Calculated properties

A Ca-for-Zr substitution complexed with an O vacancy defect in monoclinic ZrO2 in P2_1/c (charge -1, spin 1/2, on the O site with 3 Zr at a mean 2.09 Å, about C1 symmetry, nucleus: O with 3 Zr at 2.09 to 2.26 Å and 1 Ca at 2.34 Å, 4.54 Å from the atom with the most spin) was studied in DD-PBE0 on HSE06 geometries, where its ¹⁷O A_iso equals -4.34 MHz, its axial component of the ¹⁷O hyperfine tensor, (A∥ − A_iso)/2 equals -2.99 MHz, its ¹⁷O quadrupole coupling constant equals 1.82 MHz and its N↑ − N↓ in the atom's Voronoi cell equals 0.037 electrons.
An Al atom (bonded to 2 C and Cl, and to F of the surface) of intact adsorbed AlMe2Cl on β-Si3N4(0001) with 6.0 F and 6.0 NH per nm² (coverage 0.67 per nm²) was studied in r2SCAN on r2SCAN+rVV10 geometries, where its Al Bader charge (ground state) equals 2.32 e, its Al Bader charge (core-hole state, incl. hole charge) equals 2.44 e and its Bader electrons gained by the adsorbate upon core-hole creation (overestimates the charge transfer) equals 0.09.
Within r2SCAN meta-GGA, Ni at the coincidence interface of Mo(110) with bcc Ta(110) (one solute atom per 0.63 nm², matched at 9:8 surface cells, rotated by 19.5°, Ta strained by 1.1% and 1.1%) (remark: not checked against measurements; an idealized interface, with no sites tried inside the Ta; an atom of the conductor has entered the other material) is found to have a solute free-surface segregation energy, Mo fracture surface vs bulk Mo substitutional site (negative if favourable) of -1.66 eV.
Within optB88-vdW//rev-vdW-DF2, CH3 on Ru(10-15) with 2.4 Me-amd nm⁻² preadsorbed (1.69 nm² cell, Me-amd: N,N'-dimethylacetamidinate) (remark: the same calculation in rev-vdW-DF2 missed its lab check on clean surfaces) is found to have a ΔE_ads (negative for stable adsorption) of -1.96 eV.
A Rh-for-Ge substitution in rutile GeO2 in P4_2/mnm (spin magnetic moments of 1 and 0 μB in charge states 0 and -1, respectively) was studied in HSE06 hybrid DFT (remark: such energies were too low in their lab check), where its vertical luminescence energy for conduction-band electron capture, initial defect charge 0 equals 1.11 eV, its vertical photoionization energy for electron emission from charge state -1 equals 2.58 eV, its vertical emission energy for radiative hole capture at charge state -1 equals 1.19 eV and its Franck-Condon photoionization energy for hole release from charge 0 equals 2.66 eV.
Within HSE06 (partly with r2SCAN force constants) + T-matrix, O in an interstitial position in wurtzite GaN in P6_3mc (defect charge of -2) (remark: not checked against measurements; the defect's scattering is probably a little low; a charged defect's resonance can depend on the cell's size) is found to have a lowest phonon scattering resonance frequency (sharp or broad) from phase-shift analysis of 7.8 THz.
Within HSE06 ΔSCF on r2SCAN+rVV10 geometries, an O atom (in C4H13HfN2O; bonded to H and Hf; accepting 2 H bonds from O) of the adsorbed product of the step O-Hf(NMe2)3* + H2O → O-Hf(NMe2)2(OH)* + HNMe2 (earlier: Hf(NMe2)4 binds at O-H and loses NMe2 as HNMe2) on amorphous HfO2 with 6.7 OH per nm² (coverage 0.84 per nm²) (remark: its lab check passed, but had no case like this; one small patch, and a learned potential made the glass; the product may have lower forms) is found to have an O 1s binding energy (referenced to the vacuum level of the adsorbate-free surface, calibrated to one measured line) of 536.03 eV and an O 1s relative binding energy (substrate line set to zero) of 1.68 eV.
Within HSE06 on r2SCAN geometries, an O atom (bonded to 3 In and 1 Zn; 2.75 Å from the defect) at an O vacancy holding one H (charge +1; as H on metal; the missing O was bonded to 3 In and 1 Zn; nearest metals In at 2.1 Å, Zn at 2.4 Å, In at 2.6 Å, In at 2.7 Å and In at 3.0 Å) in a-InZnO (In:Zn = 2:1) (remark: such values missed their lab check; a learned potential made the glass; includes a lasting rearrangement of the glass) is found to have a ¹⁷O C_Q of -0.59 MHz.
Within r2SCAN+rVV10//rev-vdW-DF2, the reaction Al(dmap)* → Al* + dmap* on Al-terminated NiAl(100) (dmap: 1-dimethylamino-2-propoxide) (remark: this method puts whole depositions too far uphill) is found to have a ΔrE for separately adsorbed species of -0.33 eV.
The band of the Ge-O stretch of OH bonded to Ge (mixed with the motion of the slab's own bonds; the lower in wavenumber of 2 such; one mode per cell) at the reacting site after the step Ge-O-H* + Hf(NMe2)4 → Ge-O-Hf(NMe2)3* + HNMe2 (earlier: GeCl4 binds at O-H and loses Cl as HCl, then H2O replaces the grafted group's Cl with OH, releasing HCl (three times)) on α-cristobalite SiO2(101) slab bearing 4.9 single silanols (≡Si-OH) per square nanometer of surface (1.6 nm² per periodic cell) was studied in r2SCAN+rVV10 (remark: the product may have lower forms), where its bond length averaged over the stretching bonds equals 1.767 Å and its bond-projected interatomic force constant in Cartesian coordinates equals 21.1 eV/Å².
The reaction MgCl2(NMe3)* + NMe3(g) → MgCl2(NMe3)2* at a top Mg atom (originally bonded to 5 O) on MgO (100) surface, no adsorbates (1.41 nm² slab cell) was studied in rev-vdW-DF2//r2SCAN+rVV10 (remark: not checked against measurements; a state may be metastable), where its reaction energy of the ligand's uptake equals -0.29 eV.
Ge on Al's site in luzonite Ga3AlAs4 in P-43m (an ordered alloy) was studied in r2SCAN meta-GGA, where its Q_Bader(Ge), q = +1 equals 0.54 e and its Q_Bader(Ge), q = 0 equals 0.48 e.
Within r2SCAN meta-GGA, SH-containing Ge_3≡Ge dangling-bond site near the Al2O3/Ge(001) interface (d = 0.5 Å into Ge, interface 2: lower Ge(001)/Al2O3) (remark: one site in one model; the site was built around H, so may be tight; a lower structure may be missing; not checked against measurements) is found to have a passivation reaction energy (negative if exothermic) exchanging atoms with orthorhombic S8 and H2 molecules (Fermi level at mid-gap of Ge) of -0.24 eV and a reaction energy ΔE of defect + H2S → passivated defect + 1/2 H2 (Fermi level at Ge midgap, negative when exothermic) of 0.04 eV.
Within ωB97M-V/SMD//B3LYP-D4, the intermediate formed during Al–As scission of Al(OH)2(H2O)-AsH2 (AlAs model cluster) by OH⁻ in water (3 further explicit waters, etchant at 1 mol/L, hydrolysis; at this point: with the bond broken and no new group other than water on the metal) is found to have a WBI of the Al–As bond to the leaving group of 0.03, a q_IAO(central Al) of 1.54 e and a q_IAO(leaving As) of -0.65 e.
Within ωB97M-V/C-PCM//B3LYP-D4, the aqueous oxidation of the Cd-Se bond of Cd(OH)(H2O)2-SeH (a cluster model of CdSe) by H2O2 (3 further explicit waters, etchant at 1 mol/L, multistep oxidation) (remark: this method missed its lab check; probably too high, as this functional overestimates saddles with a long O-O bond; the metal has fewer neighbors than in many solids, so may react far more easily than its film; the metal may hold too few waters; ωB97M-V's barriers on metals are below measured ones) is found to have a largest free energy barrier at 25 °C measured from the reactants or any preceding minimum of 125.5 kJ/mol and a log10 of the pseudo-first-order Eyring rate constant per bond in s⁻¹ at 25 °C and 1 mol/L etchant of -9.2.
A C-for-As substitution complexed with a Si-for-B substitution in c-BAs (ground-state structure at each charge state q) was studied in r2SCAN meta-GGA (remark: not checked against measurements), where its lowest eigenvalue of the elastic dipole tensor in charge state 0 (positive for lattice expansion) equals -4.7 eV, its median of the three elastic dipole tensor eigenvalues for the defect with charge 0 (positive when the crystal tends to expand) equals -4.7 eV and its highest principal component of the elastic dipole tensor, P_max (charge state 0, positive for expansion of the host) equals -3.2 eV.
Within r2SCAN ΔSCF on HSE06 geometries, a Si atom (bonded to 3 O at 1.63 to 1.71 Å; 1.5 Å from the defect's centre; 1.1 Å into the amorphous SiO2 from the SiO2/HfO2 interface nearest the channel's upper face) at an O vacancy (charge 0; 0.6 Å into the amorphous SiO2 from the SiO2/HfO2 interface nearest the channel's upper face) in a stack of film of HfO2 on SiO2-covered Si(110) (remark: atoms' shifts narrowly missed their lab check; one small model of the interface; the frozen core made Si's shifts 12% too large in test molecules; includes this model's interface dipole) is found to have a BE(Si 2p) − mean BE(Si 2p inside defect-free Si) of 2.04 eV.
Within r2SCAN+rVV10, the reaction Hf* + 4 F* + 4 Zn(C2H5)2(g) → Hf vacancy + Hf(C2H5)4(g) + 4 ZnF(C2H5)(g) at a top Hf atom (originally bonded to 6 F) on HfF4(-111) (1.78 nm² cell) (remark: this method missed its lab check on which materials etch) is found to have an overall reaction energy, normalised to the number of atoms removed of 7.84 eV.
a single Hf adatom at an A step (with a square microfacet) of Pt(111) was studied in transition-state theory on PBEsol (remark: the same calculation in r2SCAN+rVV10 missed its lab check on barriers; the adatom is metastable, as it's lower once it enters or rearranges the surface), where its downhill hop rate across the step edge, per path, 25 °C equals 4.5e-07 s⁻¹, its downhill hop rate across the step edge, per path, 100 °C equals 0.0025 s⁻¹, its downhill hop rate across the step edge, per path, 250 °C equals 48 s⁻¹ and its downhill hop rate across the step edge, per path, 400 °C equals 11000 s⁻¹.
The recoil ejection of GeF from the surface of bare p(2×2) buckled-dimer (100) surface of germanium modified by adding 6.3 fluorine atoms per square nanometer (single trajectory, recoil energy 6.209 eV, whole GeF group kicked along the outward surface normal, 3 Ge–Ge bonds to the surface, group's Ge atom 1.64 Å below the topmost atom, 1.28 nm² cell, 0 K) was studied in r2SCAN molecular dynamics, where its upward displacement of the GeF after 15.37 fs equals 0.54 Å, its upward displacement of the GeF after 31.95 fs equals 1.06 Å, its upward displacement of the GeF after 50.79 fs equals 1.54 Å, its upward displacement of the GeF after 73.67 fs equals 2.05 Å, its upward displacement of the GeF after 96.55 fs equals 2.52 Å and its upward displacement of the GeF after 122.71 fs equals 3.00 Å.
Within r2SCAN+rVV10, one Se atom on freestanding graphene with a 21.8° 5-7 tilt boundary (at the penetration transition state) (remark: bonds of the sheet break open) is found to have a largest harmonic wavenumber from the guest-only partial Hessian (sheet frozen) of 412 cm⁻¹ and a guest harmonic frequency ω (mode 2 in descending order, sheet held rigid) of 329 cm⁻¹.
2H-MoS2:Cl (P63/mmc, [Cl] = 3.7×10²⁰ cm⁻³, 1% of S sites) (bulk layered crystal, periodic neutral dopants, undoped r2SCAN+rVV10 lattice, site symmetry m, no SOC) was studied in r2SCAN on r2SCAN+rVV10 geometries (remark: not checked against measurements; another form is close in energy, and other methods may prefer it; other states lie between the host-like edges), where its calculated Δ(EC − EV) on doping for the host-like band edges equals -0.008 eV.
CH3CHO/Ir(100) was studied in optB88-vdW//rev-vdW-DF2 (remark: the same calculation in rev-vdW-DF2 missed its lab check; some starts fell apart, so it may be short-lived), where its ΔE_ads (negative for stable adsorption) equals -1.16 eV and its reaction energy to form it from the gases CH4, H2O and H2 equals 1.33 eV.
near-interface V_O, amorphous HfO2 on 1L WS2 (in the amorphous HfO2, 1.1 Å away from interface 1) was studied in r2SCAN+rVV10 (remark: one site in one model; one charge is only metastable; the defect moves or rebonds away from this site; a lower structure may be missing; the same calculation in HSE06 missed its lab check), where its CTL (+2/+1) referenced to the VBM of single-layer WS2 equals 3.07 eV.
Within RPBE on r2SCAN geometries, Sb diffusion by exchange with a vacancy in ScAl in Pm-3m (on the Al sublattice, in a pair with one Al vacancy) (remark: not checked against measurements) is found to have a solute–vacancy binding energy (positive = attractive) of 0.34 eV.
zinc blende GaN with Be on 12.5% of the cation sites and Ge on 12.5% of the cation sites (stress-free, one quasi-random Ga36Be6Ge6N48 cell) was studied in r2SCAN+rVV10, where its mean net Bader charge of Ga equals 1.65 e, its mean net Bader charge of Ge equals 2.05 e, its mean net Bader charge of Be equals 1.73 e and its mean net Bader charge of N equals -1.71 e.
The removal of one surface atom as SrF2(g) on TiO2-terminated (001) face of tetragonal SrTiO3, bare to begin with, after each of 2.5 O per nm² is replaced by 2 F (1.21 nm² slab cell) was studied in HSE06//r2SCAN+rVV10 (remark: not checked against measurements; an upper bound), where its lowest-energy removal cost among the sites examined, any ligands taken off the surface equals 4.20 eV.
the transition state of the gas-phase silylation IrCl(CO)3 + SiH2Cl2 → Ir(SiHCl2)(CO)3 + HCl (singlet path, step 1 of 2) was studied in ωB97X-D3(BJ), where its abs(ν_imag) equals 71 cm⁻¹, its Ir···H separation in the additional bonding contact between the reactants equals 1.89 Å, its Ir-H Mayer bond order (extra bond between the reactants) equals 0.14 and its Hirshfeld charge of the first reactant fragment equals 0.00 e.
MgZnO2:F (Pmc2₁, No. 26) with F substituting for 1.56% of the O (6.6×10²⁰ cm⁻³) (ordered alloy, periodic array of neutral dopants, site beside 2 Mg and 2 Zn, at the undoped r2SCAN lattice, site symmetry m, no spin-orbit coupling) was studied in r2SCAN meta-GGA (remark: not checked against measurements; another form is close in energy, and other methods may prefer it), where its dopant-induced energy shift of the lowest-lying state split from the valence-band edge equals -0.059 eV, its Bloch spectral weight of the lowest level of the split VBM equals 29 %, its energy of the second-lowest VBM-derived level in the doped crystal relative to the undoped VBM equals 0.020 eV and its weight of the second-lowest split VBM level in the spectral function equals 62 %.
Within transition-state theory on RPBE with r2SCAN+rVV10's prefactor, a single Pt adatom on Au(111) under 3% of biaxial compression (remark: not checked against measurements; only a scale, as the barrier is under 3 kT) is found to have a hop frequency per pathway in the easiest direction at 100 °C of 1.7e+11 s⁻¹, a hop frequency per pathway in the easiest direction at 250 °C of 3.4e+11 s⁻¹ and a hop frequency per pathway in the easiest direction at 400 °C of 5.1e+11 s⁻¹.
Within HSE06 hybrid DFT, C on O's site near the interface of amorphous SiO2 on amorphous InGaZnO4 (2.2 Å into the amorphous InGaZnO4 from interface 2) (remark: one site in one model; one charge is only metastable; includes a wider rearrangement of the stack; an unsure charge correction; this method missed its lab check) is found to have a trap energy ET − EV for the +4/+3 transition, with respect to the a-InGaZnO4 valence band of 4.54 eV.
Within LDA on r2SCAN+rVV10 geometries, a polar o-phase (Pca21) Hf0.5Zr0.5O2 (001) film with 6 layers of metal ions and vacuum on both sides (polar axis c, Hf and Zr in alternate planes, 1×2 cell, with 2 × (OH⁻ added on the positive face and H⁺ added on the negative face), doped with 1 La for Hf and 1 F for O per 53 Å² cell, dopants in the outermost cation layer at the polarization's negative face) (remark: the same calculation in r2SCAN+rVV10 missed its lab check; includes a lasting rearrangement of the host with the dopants in the middle; includes a rearrangement of a face with the dopants in the middle) is found to have an E_seg(La) relative to mid-slab sites (negative if the segregated site is preferred) of -1.838 eV per La.